Simulation summary

Cd6S3Se2Te (P3m1), -0.75% biaxial strain in the (0001) plane
functional: SevenNet-l3i5 (machine-learned potential)
energy relative to the unstrained cell: 0.774 meV/atom
mean in-plane stress, positive in tension: -0.571 GPa

SiSn (Cm), -0.75% biaxial strain in the (001) plane
functional: GFN1-xTB (tight binding)
energy relative to the unstrained cell: 0.871 meV/atom
mean in-plane stress, positive in tension: -0.626 GPa

InAlAsP (Pmm2), +2% uniaxial strain along [100], other dimensions held
functional: GGA-PBE
energy relative to the unstrained cell: 3.520 meV/atom
uniaxial stress, positive in tension: 2.257 GPa

TaNb2WRu2 (P4mm), -0.75% biaxial strain in the (110) plane
functional: SevenNet-l3i5 (machine-learned potential)
energy relative to the unstrained cell: 1.287 meV/atom
mean in-plane stress, positive in tension: -1.709 GPa

cubic Rb3Bi, -0.75% uniaxial strain along [111]
functional: DFT-LDA
energy relative to the unstrained cell: 0.221 meV/atom
uniaxial stress, positive in tension: -0.223 GPa

brizziite (sodium metaantimonate), +1.2% biaxial strain in the (0001) plane
functional: PET-OMAD-S (machine-learned potential)
energy relative to the unstrained cell: 3.171 meV/atom
mean in-plane stress, positive in tension: 3.162 GPa

CdHgSSe (P3m1), +1.6% uniaxial strain along [0001]
functional: DFT-LDA
energy relative to the unstrained cell: 1.370 meV/atom
uniaxial stress, positive in tension: 1.075 GPa

ZrAsBr, two-dimensional structure, +1% biaxial strain in its plane
functional: PET-MAD-S 1.6 (machine-learned potential)
energy relative to the unstrained cell: 1.589 meV/atom
mean in-plane stress, positive in tension: 0.587 N/m

ScInAl2N4 (I-4), -1% biaxial strain in the (001) plane
functional: GGA-PBE
energy relative to the unstrained cell: 1.484 meV/atom
mean in-plane stress, positive in tension: -1.812 GPa

Sn3Ge3N8 (P-6), +2% uniaxial strain along [1-100]
functional: PET-OMAD-S+D3(BJ) (machine-learned potential)
energy relative to the unstrained cell: 1.772 meV/atom
uniaxial stress, positive in tension: 2.142 GPa

Hg5Se4Te (I-4m2), -3% uniaxial strain along [001]
functional: Stillinger-Weber (force field)
energy relative to the unstrained cell: 2.874 meV/atom
uniaxial stress, positive in tension: -1.035 GPa

half-Heusler HfNiSi, -2.25% biaxial strain in the (001) plane, other dimensions held
functional: PW91
energy relative to the unstrained cell: 20.35 meV/atom
mean in-plane stress, positive in tension: -9.577 GPa